Calculated properties

formula, space group, system, method, work function [eV]
HfTe4, "P4/mcc, no. 124", "(110) surface plane, t_film = 13.8 Å", DFT (r2SCAN), 4.59
Pb3Yb, "Pm-3m, no. 221", "(111) surface plane, t_film = 5.6 Å", DFT (r2SCAN), 3.51